VMgO3 (Cmcm) by HSE12s → calculated electronic band gap 5.01 eV
Cd8S4SeTe3 (Cm) by r²SCAN → formation energy from the elements -0.68 eV atom⁻¹
HfTi3Mo2C4N2 (C2) by MACE-MPA-0 (machine-learned potential) → formation energy from the elements -0.91 eV atom⁻¹
Al4CuCo3 (P4/mmm) by r²SCAN → DOS within ~0.4 eV of EF 0.379 states/eV per atom
Ru8GeSi7 (P4/mmm) by HSE06 → DOS within ~0.4 eV of EF 0.111 states/eV per atom, Voigt–Reuss–Hill shear modulus 109.1 GPa, Hill Young's modulus EH 290.7 GPa, elastic stiffness coefficient c11 424.2 GPa, elastic stiffness coefficient c12 293.0 GPa, elastic stiffness coefficient c13 152.0 GPa
Pt3Rb2Se4 (Fmmm), Ba dopant on a Rb site, sublattice concentration 1/8 by PBEsol → ΔE_sub -0.42 eV
ZnO2 (Pa-3), Fe substituting for Zn, 25% Fe by r²SCAN → total spin magnetic moment of the cell 0.000 μB, max. atomic spin moment ms 2.271 μB
ZnAg2Ca3 (P4/mmm), (101) facet, slab thickness = 3.4 Å by HSE06 (remark: doubtful: it includes the strain energy of another functional's geometry) → surface energy per unit area 0.76 J/m^2
Ti5WCo4 (P4/mmm), (110) surface, 4.3 Å film by HISS → calculated electronic band gap 0.00 eV
SnCaBa (Pnma), (001) facet, slab thickness = 14.3 Å by HSE06 → calculated electronic band gap 0.66 eV
Ca2PF (Pmmn), (010) surface, 4.2 Å film by r²SCAN → surface energy per unit area 0.70 J/m^2
Pd2Co5Fe7 (P4/mmm) by r²SCAN (remark: doubtful: it includes the strain energy of another functional's geometry) → formation energy from the elements -0.15 eV atom⁻¹
Co3NiAs3S5 (R3), Zn substituting for Co, 1 in 6 by GAM → DOS within ~0.4 eV of EF 0.447 states/eV per atom
ReMoS3Te (Pmn2_1), 2D slab, 4-layer by MS-B86bl (remark: doubtful: the differences between the cells may be largely numerical noise or rounding) → DOS within ~0.2 eV of EF 0.604 states/eV per atom
Hf4C3 (R-3m) by MS-B86bl → calculated electronic band gap 0.00 eV
ZnHgSSe (Pm), Ga dopant on a Zn site (site 1 of 3), sublattice concentration 1/6 by r²SCAN → calculated widest DOS gap near the Fermi level EF 0.204 eV, calculated E_gap (HOMO-LUMO) 0.000 eV
calcium nitride fluoride (Fd-3m), (001) facet, slab thickness = 4.9 Å by r2SCAN+D3(BJ) → ionisation energy 2.84 eV
α-lead(IV) oxide (Pbcn), Ge dopant on a Pb site, sublattice concentration 1/8 by PBEsol → ΔE_sub -1.90 eV
calcium hydride fluoride (F-43m) by PBEsol+D3 → enthalpy of mixing ΔH_mix from the Fm-3m end members CaF2 and CaH2 9.243 meV atom⁻¹
VHf2S4Te2 (C2/m) by r2SCAN+D3(BJ) → formation energy from the elements -1.28 eV atom⁻¹
AlIn3Sc2N6 (Pmm2), O dopant on a N site (site 4 of 6), sublattice concentration 1/12 by PBEsol → ΔE_sub -2.04 eV
L10 CuAu, (101) facet, slab thickness = 15.5 Å by PBEsol → surface energy per unit area 1.23 J/m^2
Ga2PtZr2 (P4/mbm), vanadium dopant on a Zr site, sublattice concentration 1/12 by MACE-MPA-0 (machine-learned potential) → ΔE_sub 1.40 eV
In8Ga8SiP11Sb4 (P3m1) by LDA → calculated E_gap (HOMO-LUMO) 0.000 eV
Cu4HfY (P4/mmm) by SG4 (remark: doubtful: it includes the strain energy of another functional's geometry) → formation energy from the elements -0.13 eV atom⁻¹
K3CuC4N4 (R3c), neutral Li interstitial, 24-atom cell by PBEsol → total spin magnetic moment of the cell 1 μB, max. atomic spin moment ms 0.083 μB
IrRu (P-6m2), (11-20) facet, slab thickness = 4.1 Å by rev-vdW-DF2 → work function 4.97 eV
HfNb2C3 (P-3m1) by HSE06 → calculated electronic band gap 0.00 eV
VAg2BaSe4 (I222) by r²SCAN → DOS within ~0.4 eV of EF 0.280 states/eV per atom, degree of spin polarisation around EF 81.87 %, max. atomic spin moment ms 1.281 μB
Al3Au2NiZrSc2, (010)-oriented slab, film thickness ca. 12 Å, Miller–Bravais indices {10-10} in the hexagonal parent, Hg substitution at the outermost Au positions by LDA → DOS within ~0.2 eV of EF 0.648 states/eV per atom
AlRu3NbTi (Amm2), (010) facet, slab thickness = 6.4 Å by PBEsol → DOS within ~0.2 eV of EF 0.683 states/eV per atom
Na3Sr3Sb2Bi (P-62m), (10-10) surface, 14.2 Å film by PBEsol → calculated electronic band gap 0.42 eV